crystal  space group  theory  maximum ρλ over the transport axes [×10⁻¹⁶ Ω m²]
MnPd₂Au₂  C2/m, no. 12  r2SCAN  23.0